Calculated properties

According to HSE06 with spin–orbit coupling, p-type transport in α-CaZn2(PO4)2 (remark: The holes are so heavy that they may hop rather than move in bands, which the calculation assumes) has a maximum S²σ/τ at 300 K of 7.8 ×10¹⁰ W/(m K² s), a maximum S²σ/τ at 600 K of 7.7 ×10¹⁰ W/(m K² s) and a maximum S²σ/τ at 900 K of 8.3 ×10¹⁰ W/(m K² s).
According to HSE06 with spin–orbit coupling, CB electrons in GaS2 (space group P-1) has a maximum PF/τ at 300 K with a Seebeck coefficient of at least 100 μV/K in magnitude of 13 ×10¹⁰ W/(m K² s).
According to HSE06, CB electrons in SmVO4 (space group I4_1/amd) has a maximum S²σ/τ at 300 K of 4.3 ×10¹⁰ W/(m K² s), a maximum S²σ/τ at 600 K of 11 ×10¹⁰ W/(m K² s) and a maximum S²σ/τ at 900 K of 20 ×10¹⁰ W/(m K² s).
According to HSE06 with spin–orbit coupling, CB electrons in LiScO2 (space group I4_1/amd) has a maximum S²σ/τ at 300 K of 8.6 ×10¹⁰ W/(m K² s), a maximum S²σ/τ at 600 K of 26 ×10¹⁰ W/(m K² s) and a maximum S²σ/τ at 900 K of 50 ×10¹⁰ W/(m K² s).
According to HSE06 with spin–orbit coupling, p-type transport in LaAg(CO3)2 (space group C2/c) (remark: The holes are so heavy that they may hop rather than move in bands, which the calculation assumes) has a maximum S²σ/τ at 300 K of 11 ×10¹⁰ W/(m K² s), a maximum S²σ/τ at 600 K of 7.9 ×10¹⁰ W/(m K² s) and a maximum S²σ/τ at 900 K of 5.8 ×10¹⁰ W/(m K² s).
At the r2SCAN with spin–orbit coupling level, electrons in CaAgAsO4 (space group Cmcm) shows a maximum S²σ/τ at 300 K of 2.6 ×10¹⁰ W/(m K² s), a maximum S²σ/τ at 600 K of 7.3 ×10¹⁰ W/(m K² s) and a maximum S²σ/τ at 900 K of 13 ×10¹⁰ W/(m K² s).
According to r2SCAN with spin–orbit coupling, holes in LaAgOTe (space group P4/nmm) has a maximum PF/τ at 300 K with a Seebeck coefficient of at least 100 μV/K in magnitude of 3.5 ×10¹⁰ W/(m K² s) and a maximum PF/τ at 600 K with a Seebeck coefficient of at least 100 μV/K in magnitude of 13 ×10¹⁰ W/(m K² s).
At the r2SCAN with spin–orbit coupling level, CB electrons in BaMoO4 (space group I4_1/amd) shows a maximum S²σ/τ at 300 K of 4.2 ×10¹⁰ W/(m K² s), a maximum S²σ/τ at 600 K of 11 ×10¹⁰ W/(m K² s) and a maximum S²σ/τ at 900 K of 17 ×10¹⁰ W/(m K² s).
According to HSE06 with spin–orbit coupling, CB electrons in ordered Mg0.25Zn0.75S (space group Pm) has a maximum S²σ/τ at 300 K of 1.9 ×10¹⁰ W/(m K² s), a maximum S²σ/τ at 600 K of 5.2 ×10¹⁰ W/(m K² s) and a maximum S²σ/τ at 900 K of 9.3 ×10¹⁰ W/(m K² s).
According to HSE06 with spin–orbit coupling, CB electrons in ZnSiO3 (space group Ibam) has a maximum S²σ/τ at 300 K of 2.8 ×10¹⁰ W/(m K² s), a maximum S²σ/τ at 600 K of 7.7 ×10¹⁰ W/(m K² s) and a maximum S²σ/τ at 900 K of 14 ×10¹⁰ W/(m K² s).
At the r2SCAN with spin–orbit coupling level, holes in Hg2ZnSe3 (space group Cc) (remark: The undoped crystal's own electrons and holes change the coefficient by 10 μV/K or more up to 10¹⁹ per cm³ at 300 K, up to 10²⁰ at 600 K and up to 10²⁰ at 900 K, and the second set's often at heavier doping and lower temperature too. Those values, of which some even have their sign reversed, hang on the gap, and on giving electrons and holes the same relaxation time. r2SCAN usually makes a gap too narrow. HSE06 gives these bands a gap of 0.47 eV) shows a maximum PF/τ at 300 K with a Seebeck coefficient of at least 100 μV/K in magnitude of 6.0 ×10¹⁰ W/(m K² s) and a maximum PF/τ at 600 K with a Seebeck coefficient of at least 100 μV/K in magnitude of 26 ×10¹⁰ W/(m K² s).
At the r2SCAN with spin–orbit coupling level, electrons in VSbO2F6 (space group P-1) (remark: The electrons are so heavy that they may hop rather than move in bands, which the calculation assumes) shows a maximum S²σ/τ at 300 K of 4.1 ×10¹⁰ W/(m K² s), a maximum S²σ/τ at 600 K of 2.9 ×10¹⁰ W/(m K² s) and a maximum S²σ/τ at 900 K of 2.7 ×10¹⁰ W/(m K² s).
According to HSE06 with spin–orbit coupling, electrons in Y3InO6 (space group Cmc21) has a maximum S²σ/τ at 300 K of 2.8 ×10¹⁰ W/(m K² s), a maximum S²σ/τ at 600 K of 7.7 ×10¹⁰ W/(m K² s) and a maximum S²σ/τ at 900 K of 13 ×10¹⁰ W/(m K² s).
According to HSE06 with spin–orbit coupling, electrons in BaPd2S4 (space group P21/m) has a maximum S²σ/τ at 300 K of 4.4 ×10¹⁰ W/(m K² s), a maximum S²σ/τ at 600 K of 12 ×10¹⁰ W/(m K² s) and a maximum S²σ/τ at 900 K of 19 ×10¹⁰ W/(m K² s).
According to r2SCAN with spin–orbit coupling, CB electrons in Rb2ScSi4O10F (space group I4/m) has a maximum PF/τ at 300 K with a Seebeck coefficient of at least 100 μV/K in magnitude of 3.0 ×10¹⁰ W/(m K² s) and a maximum PF/τ at 600 K with a Seebeck coefficient of at least 100 μV/K in magnitude of 7.7 ×10¹⁰ W/(m K² s).
According to HSE06 with spin–orbit coupling, holes in ZnHfN2 (space group P3m1) has a maximum S²σ/τ at 300 K of 7.6 ×10¹⁰ W/(m K² s), a maximum S²σ/τ at 600 K of 28 ×10¹⁰ W/(m K² s) and a maximum S²σ/τ at 900 K of 62 ×10¹⁰ W/(m K² s).